PbPd2O4 (space group I41/a), gap: HSE06 / PBEsol, with independent particles / absorber thickness for OD = 3 at λ = 193 nm: 70 nm / index of refraction of the film at 193 nm: 1.89 / k (film, λ = 193 nm): 1.53
Ti2FeSi2 (space group C2/m), gap: HSE06 / r2SCAN, with independent particles / absorber thickness for OD = 3 at λ = 193 nm: 50 nm / index of refraction of the film at 193 nm: 2.04 / k (film, λ = 193 nm): 2.10
Ti4MnPd3 (space group P4/mmm), gap: HSE06 / r2SCAN, with independent particles / absorber thickness for OD = 3 at λ = 193 nm: 47 nm / index of refraction of the film at 193 nm: 1.00 / k (film, λ = 193 nm): 2.39
Sc3IrAl3Si2 (space group P-62m), gap: HSE06 / PBEsol, with independent particles / absorber thickness for OD = 3 at λ = 193 nm: 43 nm / index of refraction of the film at 193 nm: 1.49 / k (film, λ = 193 nm): 2.52
MgZr8 (space group I4/mmm), gap: HSE06 / PBEsol, with independent particles / absorber thickness for OD = 3 at λ = 193 nm: 63 nm / index of refraction of the film at 193 nm: 0.80 / k (film, λ = 193 nm): 1.82
MnNi15Ge4 (space group P4/mmm), gap: HSE06 / r2SCAN, with independent particles / absorber thickness for OD = 3 at λ = 193 nm: 52 nm / index of refraction of the film at 193 nm: 1.59 / k (film, λ = 193 nm): 2.09
spinel zinc manganite, gap: HSE06 / r2SCAN with the gap of HSE06, with independent particles / absorber thickness for OD = 3 at λ = 193 nm: 99 nm / index of refraction of the film at 193 nm: 2.69 / k (film, λ = 193 nm): 1.04
Fe3NiN (space group Pm-3m), gap: HSE06 / r2SCAN, with independent particles / absorber thickness for OD = 3 at λ = 193 nm: 60 nm / index of refraction of the film at 193 nm: 1.73 / k (film, λ = 193 nm): 1.78
Ti2B3 (space group Cmcm), gap: HSE06 / r2SCAN, with independent particles / absorber thickness for OD = 3 at λ = 193 nm: 55 nm / index of refraction of the film at 193 nm: 1.88 / k (film, λ = 193 nm): 1.92
Ta4FeGa (space group P4/mcc), gap: HSE06 / r2SCAN, with independent particles / absorber thickness for OD = 3 at λ = 193 nm: 47 nm / index of refraction of the film at 193 nm: 2.06 / k (film, λ = 193 nm): 2.24
Hf3ZrO (space group P-1), gap: HSE06 / r2SCAN, with independent particles / absorber thickness for OD = 3 at λ = 193 nm: 58 nm / index of refraction of the film at 193 nm: 1.52 / k (film, λ = 193 nm): 1.86
manganese tetraboride (space group Pnnm), gap: HSE06 / r2SCAN, with independent particles / absorber thickness for OD = 3 at λ = 193 nm: 52 nm / index of refraction of the film at 193 nm: 2.15 / k (film, λ = 193 nm): 2.01
3R-CaSi2 (space group R-3m), gap: HSE06 / r2SCAN, with independent particles / absorber thickness for OD = 3 at λ = 193 nm: 50 nm / index of refraction of the film at 193 nm: 1.00 / k (film, λ = 193 nm): 2.24